Simulation summary

r²SCAN+rVV10 gives N2 adsorbed on hydroxylated monoclinic HfO2(-111), with 2.3 terminal OH, 2.3 bridging OH and 2.3 H2O per nm² (coverage 0.76 per nm², intact) a shortest interfacial N-Hf bond, adsorbate N to substrate Hf of 2.60 angstrom and a maximum change in N–N bond length upon adsorption of 0.000 angstrom.